Simulation summary

When subsurface interstitial F under the Al-terminated Al3Ti(110) surface (1.4 F atoms/nm², most stable site 2.15 to 5 Å deep) is calculated with rev-vdW-DF2, the h_F above the clean-surface top atomic plane is -3.02 Å, the shortest F–Al distance is 1.87 Å, the shortest F–Ti distance is 2.03 Å and the Bader charge on F is -1.05 e. We ran HSE06 on the (Ta_Hf + S_O) complex in m-hafnia (charge -1, spin 1, on the O site with 3 Hf at a mean 2.08 Å, about C1 symmetry, nucleus: O with 3 Hf at 2.12 to 2.24 Å and 1 Ta at 2.24 Å, 2.24 Å from the atom with the most spin) and found that its Fermi contact hyperfine coupling a_iso of ¹⁷O is 1.30 MHz, its anisotropic ¹⁷O hyperfine coupling constant b (A∥ = a + 2b) is -1.94 MHz, its electric quadrupole interaction constant eQV_zz/h of O-17 is -1.66 MHz, its asymmetry parameter of the electric-field-gradient (EFG) tensor is 0.14, its N↑ − N↓ in the atom's Voronoi cell is 0.069 electrons and its local p-channel spin population (PAW-sphere projection) is 0.012 electrons. When gaseous Al(C5Me5) (name: (pentamethylcyclopentadienyl)aluminium) is calculated with binary-encounter-Bethe (BEB) theory on Hartree-Fock orbitals with an ωB97M-V threshold (remark: this method missed its lab check), the peak electron-impact TICS is 27.0 Å². When α-Ga2O3 (R-3c) with Nb/(Nb+Ga) = 6.25% (2.6×10²¹ cm⁻³) (periodic dopants in the neutral charge state, lattice vectors of the r2SCAN-relaxed undoped host, spin-orbit effects omitted) is calculated with r2SCAN (remark: not checked against measurements; one dopant per cell can't show mixed charge states; dopant states pin the Fermi level, so the carrier count is an estimate), the free-electron density normalized to the dopant density (n/N_dop) is 0.03. We ran PBEsol on the band of the antisymmetric deformation of CH3 bonded to three Ru (2 modes per cell) at the reacting site after the step OMe* → O* + CH3* (earlier: OMe is adsorbed alone) on clean Ru(0001) (cell covering 1.0 square nanometres) (remark: not checked against measurements; the product may have lower forms) and found that its IR intensity per cell with the field normal to the surface is 0.0 km/mol. We ran LAK on r2SCAN geometries on a Zn atom (bonded to 4 O; 2.82 Å from the defect) at interstitial H (charge +1; as a hydroxyl; nearest metals Zn at 2.4 Å, Zn at 2.4 Å, Zn at 2.5 Å, Zn at 2.8 Å and Zn at 2.8 Å) in amorphous In-Zn-O with In:Zn = 1:5 (remark: such values missed their lab check; a learned potential made the glass) and found that its ⁶⁷Zn quadrupole coupling constant (C_Q) is -16.7 MHz. When a surface C atom (bonded to 3 Si, and to Si of the adsorbate; level with the adsorbate-free surface's top heavy atom) beside reacted SiH4 (split into SiH3 (on C) and H (on Si)) on clean 4H-SiC(11-20) surface (adsorption density 0.93 nm⁻²) is calculated with HSE06 ΔSCF on r2SCAN+rVV10 geometries (remark: its lab check passed, but had no case like this; other products may be lower), the BE(C 1s) relative to E_vac of the surface prior to adsorption (single-line experimental calibration) is 288.76 eV and the C 1s binding energy shift relative to the substrate peak is 0.87 eV. When wurtzite AlN with 8.33% Zn and 8.33% Hf on the cation sublattice (film orientation (0001), -2% biaxial strain, single quasi-random Al40Zn4Hf4N48 supercell, lowest unconstrained path located for switching 48 formula units) is calculated with HSE06 on r2SCAN+rVV10 geometries, the computed band gap E_g (at the transition state) is 3.50 eV. We ran ωB97X-D3(BJ) on the reactant complex of the gas-phase silylation AlCl3 + Si2Cl6 → Al(SiCl3)Cl2 + SiCl4 (singlet) and found that its S − ΣS(free reactants) at 298 K, 1 bar is -157.5 J/(mol K), its length of the additional Al-Cl bond between the two reactants is 2.44 Å, its Mayer bond index of the additional Al–Cl bond joining the two reactants is 0.44 and its total Hirshfeld charge of the reactant 1 fragment is -0.24 e. When the reaction Ti(N(CH3)2)2Cl* → Ti(N(CH3)2)Cl* + N(CH3)2* on Si/Ti-terminated Ti5Si3(0001) is calculated with rev-vdW-DF2 (remark: this method missed its lab check; the program warned about an electronic state), the E_TS − E_IS, with the adsorbed reactant as initial state is 0.56 eV. When the reaction H2* → 2 H* on Si-terminated C54-TiSi2(111) precovered with 17.6 H per nm² (1.36 nm² of surface per periodic cell) is calculated with rev-vdW-DF2 (remark: not checked against measurements; the surface itself rearranges; the layer has a lower arrangement that the search missed; the search may have missed a lower arrangement of the layer; may include a further rebuilding of the surface), the Δ_rE for separately adsorbed species is -0.41 eV. When gaseous TeH(OSiMe3) (name: hydrido(trimethylsiloxo)tellurium) is calculated with G0W0@ωB97X-D3(BJ)//ωB97X-D3(BJ) (remark: not checked against measurements), the E_B of occupied level 2 (numbered from the HOMO, degenerate levels grouped) is 10.4 eV, the E_B of occupied level 3 (numbered from the HOMO, degenerate levels grouped) is 10.7 eV, the E_B of occupied level 4 (numbered from the HOMO, degenerate levels grouped) is 11.5 eV, the E_B of occupied level 5 (numbered from the HOMO, degenerate levels grouped) is 12.7 eV, the E_B of occupied level 6 (numbered from the HOMO, degenerate levels grouped) is 12.8 eV and the E_B of occupied level 7 (numbered from the HOMO, degenerate levels grouped) is 13.5 eV.